DFT results

Within DFT-r2SCAN, Ag on Ga's site in beta-Ga2O3 [C2/m] (on the Ga site with 6 O neighbours at a mean 2.00 Å, net spin 2 μB at charge 0 and 1 μB at charge -1) (remark: the host also self-traps holes; such energies were too low in their lab check) is found to have an Eem for hole capture at q = -1 (vertical, if radiative) of 0.87 eV and a vertical photoionisation energy for hole release from charge state 0 of 2.66 eV. Within HISS, Ga on Hf's site in HfZrO4 [Pc] (net spin 2 μB at charge +1 and 1 μB at charge 0, in a metastable form at charge 0) (remark: the same atoms are lower as another defect; such values missed their lab check) is found to have a vertical emission energy for radiative capture of an electron by the defect in charge state +1 of 3.87 eV. Within HISS, a Re_Si center in 4H-SiC [No. 186] (at the k site of Si, total magnetic moment 2 μ_B for q = +1 and 1 μ_B for q = 0) (remark: such values missed their lab check) is found to have a vertical emission energy for radiative capture of an electron by the defect in charge state +1 of 1.16 eV, a vertical electron photoionization energy of the defect in charge state 0 of 1.75 eV, an Eem for hole capture at q = 0 (vertical, if radiative) of 1.93 eV and a vertical photoionisation energy for hole release from charge state +1 of 2.52 eV. A Cᵢ center in monoclinic HfO₂ (spin magnetic moments of 0 and 1 μB in charge states +2 and +1, respectively) was studied in DD-r²SCAN (remark: the host also self-traps holes; such values missed their lab check), where its Eem for hole capture at q = +1 (vertical, if radiative) equals 2.20 eV and its vertical photoionisation energy for hole release from charge state +2 equals 5.36 eV. A Nᵢ center in wurtzite ZnO (total spin moment of 1 μB in the +2 charge state and 2 μB in the +1 charge state, with a metastable structure in the +2 charge state) was studied in HISS (remark: one charge is never the lowest (negative U); such values missed their lab check), where its vertical emission energy for radiative capture of an electron by the defect in charge state +2 equals 1.51 eV and its vertical photoionisation energy for hole release from charge state +2 equals 1.95 eV. P on O's site in MgO [Fm-3m] (net spin 0 μB at charge +5 and 1 μB at charge +4) was studied in DFT-r2SCAN (remark: it has rearranged away from the named sites; one charge is never the lowest (negative U); an unsure charge correction; such energies were too low in their lab check), where its vertical emission energy for radiative capture of an electron by the defect in charge state +5 equals 2.46 eV and its vertical photoionisation energy for hole release from charge state +5 equals 3.23 eV. Si on N's site next to a vacancy of N in beta-Si3N4 [P63/m] (on the N site with 3 Si neighbours at a mean 1.73 Å and the N site with 3 Si neighbours at a mean 1.74 Å, net spin 1 μB at charge +1 and 0 μB at charge 0, in a metastable form at charge +1) was studied in DFT-r2SCAN (remark: such energies were too low in their lab check), where its vertical emission energy for radiative capture of an electron by the defect in charge state +1 equals 3.14 eV, its vertical electron photoionization energy of the defect in charge state 0 equals 4.78 eV, its Eem for hole capture at q = 0 (vertical, if radiative) equals 0.21 eV and its vertical photoionisation energy for hole release from charge state +1 equals 1.85 eV. A nearest-neighbor As_Si–Hᵢ pair in alpha-quartz SiO₂ (spin magnetic moments of 0 and 1 μB in charge states +2 and +1, respectively) was studied in DFT-r2SCAN (remark: it has rearranged away from the named sites; one charge is never the lowest (negative U); the pair isn't bound at some charges; such energies were too low in their lab check), where its vertical emission energy for radiative capture of an electron by the defect in charge state +2 equals 1.75 eV and its vertical photoionisation energy for hole release from charge state +2 equals 4.86 eV. Within HISS, a V_O center in monoclinic ZrO₂ [No. 14] (O sublattice position coordinated by 4 Zr atoms, mean separation 2.21 Å, total spin magnetization 1 μB (charge state +1), 0 μB (charge state 0), metastable state of the +1 defect) (remark: the host also self-traps holes; such values missed their lab check) is found to have an Eem for hole capture at q = 0 (vertical, if radiative) of 3.36 eV and a vertical photoionisation energy for hole release from charge state +1 of 5.28 eV. A nearest-neighbor Si_Ga–V_N pair in α-GaN (spin magnetic moments of 0 and 1 μB in charge states +2 and +1, respectively) was studied in HISS (remark: the pair isn't bound at some charges; such values missed their lab check), where its vertical emission energy for radiative capture of an electron by the defect in charge state +2 equals 0.59 eV, its vertical electron photoionization energy of the defect in charge state +1 equals 2.05 eV, its Eem for hole capture at q = +1 (vertical, if radiative) equals 2.01 eV and its vertical photoionisation energy for hole release from charge state +2 equals 3.47 eV. A Zn_Ga center in InGaZnO₄ [No. 10] (cation-ordered cell, M = 1 μB at charge 0, M = 0 μB at charge -1) was studied in DD-r²SCAN (remark: such values missed their lab check), where its vertical emission energy for radiative capture of an electron by the defect in charge state 0 equals 1.59 eV, its vertical electron photoionization energy of the defect in charge state -1 equals 3.71 eV, its Eem for hole capture at q = -1 (vertical, if radiative) equals 0.37 eV and its vertical photoionisation energy for hole release from charge state 0 equals 2.49 eV. Within DFT-HSE06, a Znᵢ center in diamond-cubic Ge [No. 227] (spin magnetic moments of 0 and 1 μB in charge states +2 and +1, respectively) (remark: such energies were too low in their lab check) is found to have a vertical emission energy for radiative capture of an electron by the defect in charge state +2 of 0.69 eV, a vertical electron photoionization energy of the defect in charge state +1 of 0.72 eV, an Eem for hole capture at q = +1 (vertical, if radiative) of 0.07 eV and a vertical photoionisation energy for hole release from charge state +2 of 0.10 eV.